According to r2SCAN+rVV10, GaAs(110) (F-43m)/LaCuO2(01-12) (R-3m), lattice match 2 has a W_sep of 0.627 J/m², a shortest interatomic distance across the interface of 1.91 Å and a dipole potential step across the interface of 1.09 eV.